| crystal | system | method | remark | result |
|---|---|---|---|---|
| W(110) (clean surface) | reaction Ta(NMe2)5 → Ta(NMe2)4* + NMe2* (Ta(NMe2)5 = pentakis(dimethylamido)tantalum) at a full inhibitor layer of aniline (bound by aniline → C6H6N* + ½ H2; 2.7 per nm²), A = 1.48 nm² per cell | rev-vdW-DF2//r2SCAN+rVV10 | not checked against measurements; a product has no bond to the surface, and might desorb | adsorbed-product state energy with respect to the isolated reactants 0.45 eV |
| Mo(110) (clean surface) | reaction ZnEt2 → ZnEt* + Et* (ZnEt2 = diethylzinc) at a full inhibitor layer of butanethiol (bound by BuSH → C4H9S* + ½ H2; 5.9 per nm²), less one molecule per cell,, A = 1.54 nm² per cell | rev-vdW-DF2//r2SCAN+rVV10 | not checked against measurements | adsorbed-product state energy with respect to the isolated reactants -1.17 eV |
| Co(0001) (clean surface) | reaction Ru(acac)3 → C15H20O6Ru* + H* (by C-H scission; Ru(acac)3 = tris(acetylacetonato)ruthenium), A = 1.47 nm² per cell | rev-vdW-DF2//r2SCAN+rVV10 | not checked against measurements | adsorbed-product state energy with respect to the isolated reactants -1.96 eV |
| bare cubic TaN(100), distorted | reaction Ta(NMe2)5 → Ta(NMe2)4* + NMe2* (Ta(NMe2)5 = pentakis(dimethylamido)tantalum) at a full inhibitor layer of acetic acid (bound by AcOH → C2H3O2* + ½ H2; 5.2 per nm²), 1.54 nm² cell | r2SCAN+rVV10 | not checked against measurements; from a constrained structure, not a true saddle; its electronic state is in doubt; the ideal slab's distortion is peculiar to this cell | transition-state level, with the zero of energy at the separated reactants 3.72 eV; activation barrier from the adsorbed state 4.32 eV; transition-state destabilization by the inhibitor (positive if raised), inhibited minus uninhibited surface at their respective best sites 6.45 eV |
| amorphous SiO2 surface with an OH density of 4.1 nm⁻² | reaction O-H* + Mn(EtCp)2 → O-Mn(EtCp)* + EtCpH (Mn(EtCp)2 = bis(ethylcyclopentadienyl)manganese), A = 1.45 nm² per cell | r2SCAN+rVV10 | not checked against measurements; one patch of a glass that a learned potential made; the slab has a lower form | product desorption energy 1.35 eV |
| Ru(0001) (clean surface) | reaction [C3H4F3S]* + Ru(tmm)(CO)3 → [C3H4F3S]Ru(tmm)(CO)2* + CO (Ru(tmm)(CO)3 = tricarbonyl(trimethylenemethane)ruthenium) at a full inhibitor layer of CF3C2H4SH (bound by CF3C2H4SH → C3H4SF3* + ½ H2; 5.7 per nm²), less one molecule per cell,, A = 1.57 nm² per cell | rev-vdW-DF2//r2SCAN+rVV10 | not checked against measurements; other bonds change too; the reference layer relaxed to a lower form | adsorbed-product state energy with respect to the isolated reactants -0.14 eV |
| amorphous HfO2 surface with an OH density of 6.7 nm⁻² | reaction [C4H9S]* + GaMe3 → Me* + [C4H9S]GaMe2 (GaMe3 = trimethylgallium) at a full inhibitor layer of butanethiol (bound by BuSH + OH* → C4H9S* + H2O; 3.3 per nm²), less one molecule per cell,, 1.19 nm² surface unit cell, gas-phase pressure of 10 Pa | transition-state theory on rev-vdW-DF2//r2SCAN+rVV10 | not checked against measurements; no saddle was found; one patch of a glass that a learned potential made; the products lie above the transition state; with estimated vibrations | log10(r_net / s⁻¹) per site at 150 °C, competing reactions neglected -13.8; log10(r_net / s⁻¹) per site at 250 °C, competing reactions neglected -10.0; log10(r_net / s⁻¹) per site at 350 °C, competing reactions neglected -7.5 |
| a-TiO2 with 4.1 OH nm⁻², bearing O-Ru(C5H5)(CO)2* from O-H* + CpRu(CO)2Et → O-Ru(C5H5)(CO)2* + C2H6 | reaction Ru(C5H5)(CO)2* + H2 → RuH(CO)2* + CpH, 1.46 nm² surface unit cell, gas-phase pressure of 10 Pa | transition-state theory on optB88-vdW//r2SCAN+rVV10 | not checked against measurements; one patch of a glass that a learned potential made; with estimated vibrations | log10(r_net / s⁻¹) per site at 150 °C, competing reactions neglected -22.1; log10(r_net / s⁻¹) per site at 250 °C, competing reactions neglected -17.2; log10(r_net / s⁻¹) per site at 350 °C, competing reactions neglected -14.1; log10(r_net / s⁻¹) per site at 450 °C, competing reactions neglected -11.5 |
| clean TiN(100) surface | dicobalt hexacarbonyl tert-butylacetylene adsorbed on a full inhibitor layer of aniline (bound by aniline → C6H6N* + ½ H2; 4.5 per nm²), A = 1.78 nm² per cell | r2SCAN+rVV10 | - | minimum molecule–inhibitor H–H distance 2.29 Å; z-position of the precursor Co relative to the top heavy atom of the undisturbed layer 3.8 Å; net Bader charge of the adsorbed molecule -0.02 e |
| NH2/NH-terminated amorphous Si3N4 (4.3 NH2/nm², 4.3 NH/nm²) | reaction N-H* + HfCl4 → N-HfCl3* + HCl at a full inhibitor layer of octylphosphonic acid (bound by OctPO3H2 + NH2* → PC8H18O3* + NH3; 4.3 per nm²), 1.16 nm² surface unit cell, gas-phase pressure of 10 Pa | transition-state theory on rev-vdW-DF2//r2SCAN+rVV10 | not checked against measurements; from a constrained structure, not a true saddle; its edge-sharing tetrahedra may be unusually reactive; one patch of a glass that a learned potential made; the final products' energy is unknown; the slab has a lower form; with estimated vibrations | log10(r_net / s⁻¹) per site at 150 °C, competing reactions neglected -44.0; log10(r_net / s⁻¹) per site at 250 °C, competing reactions neglected -36.0; log10(r_net / s⁻¹) per site at 350 °C, competing reactions neglected -30.5 |
| bare Cu(111) | reaction CoCp(CO)2 → Co(C5H5)(CO)* + CO* (CoCp(CO)2 = dicarbonyl(cyclopentadienyl)cobalt) at a full inhibitor layer of butanethiol (bound by BuSH → C4H9S* + ½ H2; 6.1 per nm²), less one molecule per cell,, 1.48 nm² cell | rev-vdW-DF2//r2SCAN+rVV10 | not checked against measurements | adsorbed-product state energy with respect to the isolated reactants 1.43 eV |
| amorphous MoO3 with 4.1 OH per nm² (a model of molybdenum's native oxide), carrying the product of Ru(chd)(CO)3 → Ru(chd)(CO)2* + CO | H2 adsorbed, 1.46 nm² surface unit cell, gas-phase pressure of 10 Pa | transition-state theory on rev-vdW-DF2//r2SCAN+rVV10 | not checked against measurements; one patch of a glass that a learned potential made; the precursor's own reaction is doubtful | log10 of the equilibrium fractional coverage by the intact molecule at 250 °C, ignoring reactions -9.0 |
| OH/H-terminated Si0.5Ge0.5(100) (Si-OH and Ge-H on every dimer, alternating from side to side along the row) | reaction Ge-H* + Ru(EtCp)2 → Ge-Ru(EtCp)* + EtCpH (Ru(EtCp)2 = bis(ethylcyclopentadienyl)ruthenium), 1.22 nm² surface unit cell, gas-phase pressure of 10 Pa | transition-state theory on rev-vdW-DF2//r2SCAN+rVV10 | this method missed its lab check on sticking probabilities; a lower path may exist; crowded by its periodic images; one random arrangement of the alloy | log10(r_net / s⁻¹) per site at 150 °C, competing reactions neglected -14.4; log10(r_net / s⁻¹) per site at 250 °C, competing reactions neglected -11.8; log10(r_net / s⁻¹) per site at 350 °C, competing reactions neglected -10.0; log10(r_net / s⁻¹) per site at 450 °C, competing reactions neglected -8.7 |
| amorphous Al2O3 with 7.2 F per nm² | bis(ethylbenzene)molybdenum adsorbed, 2.22 nm² cell | transition-state theory on HSE06-D3(BJ)//r2SCAN+rVV10 | not checked against measurements; a structure isn't fully relaxed; one patch of a glass that a learned potential made; the slab has a lower form | Arrhenius Ea for molecular desorption at 250 °C 1.28 eV; lg(k_des/s⁻¹), molecular desorption, T = 150 °C 3.1; lg(k_des/s⁻¹), molecular desorption, T = 250 °C 6.0; lg(k_des/s⁻¹), molecular desorption, T = 350 °C 8.0; lg(k_des/s⁻¹), molecular desorption, T = 450 °C 9.4 |
| clean NiAl(110) surface | tetrakis(ethylmethylamido)hafnium adsorbed, A = 0.92 nm² per cell | optB88-vdW//r2SCAN+rVV10 | not checked against measurements; crowded by its periodic images | molecular adsorption energy, E(surface + molecule) − E(surface) − E(molecule) -2.27 eV |
| Rh(111) (clean surface) | reaction Ru(tmm)(CO)3 → C7H5O3Ru* + H* (by C-H scission; Ru(tmm)(CO)3 = tricarbonyl(trimethylenemethane)ruthenium) at a full inhibitor layer of (dimethylamino)trimethylsilane (bound by SiMe3(NMe2) → SiC5H14N* + ½ H2; 2.0 per nm²), A = 0.99 nm² per cell | rev-vdW-DF2//r2SCAN+rVV10 | not checked against measurements; its electronic state is in doubt; r2SCAN+rVV10's magnetism here may be an artefact | transition-state level, with the zero of energy at the separated reactants 0.56 eV; activation barrier from the adsorbed state 1.22 eV; transition-state destabilization by the inhibitor (positive if raised), inhibited minus uninhibited surface at their respective best sites 3.43 eV; adsorbed-product state energy with respect to the isolated reactants 0.08 eV |
| amorphous Ta2O5 surface with an OH density of 4.7 nm⁻² | reaction C2H5O* + H2 → EtOH + H* at a full inhibitor layer of ethanol (bound by EtOH + OH* → C2H5O* + H2O; 4.7 per nm²), A = 1.27 nm² per cell | optB88-vdW//r2SCAN+rVV10 | r2SCAN+rVV10 missed its lab check on layers' densities and losses; a higher saddle may lie on the way; an unconfirmed saddle; one patch of a glass that a learned potential made; the slab has a lower form | activation barrier from the adsorbed state 1.30 eV; transition-state level, with the zero of energy at the separated reactants 1.19 eV |